We ran LDA on Tl₂Cs₂I₃Cl₃ (R3m) and found that its calculated bandgap energy is 0.50 eV.